First-principles data

Cd(O2)Cl2 (C2/m) by r2SCAN+rVV10 -> O-site V$_{zz}$ 14.3 ×10²¹ V/m², η of the EFG at O 0.01, magnitude of C$_{Q}$(O) 8.84 MHz, highest O NQR frequency 2.65 MHz